Q: What does r²SCAN give for GaAlN2 (Pmc21) (-1% uniaxial strain along [010])?
A: The volume is 10.8 Å³/atom.

Task: estimate the DFT-LDA result for SnNbSe3Te (#156).
Answer: volume 23.1 Å³/atom

Task: estimate the PET-OMAD-S (machine-learned potential) result for InSc4YN6 (#8) (+2% biaxial strain in the (100) plane).
Answer: volume 12.2 Å³/atom

Q: What does PBE+D3(BJ) give for SnHfS4 (#164)?
A: The volume is 22.0 Å³/atom.

Task: estimate the GGA-PBEsol result for Ge2SeTe (#166).
Answer: volume 23.6 Å³/atom

Q: What does MACE-MPA-0+D3(BJ) (machine-learned potential) give for Sn4S5Se3 (P3m1)?
A: The volume is 23.7 Å³/atom.

Q: What does CHGNet 0.3.0 (machine-learned potential) give for HgBa2Ca2Cu3O8 (P4/mmm) (+1.5% biaxial strain in the (100) plane)?
A: The volume is 15.5 Å³/atom.

Task: estimate the GGA-PBEsol result for NiPt2Fe (#123).
Answer: volume 13.2 Å³/atom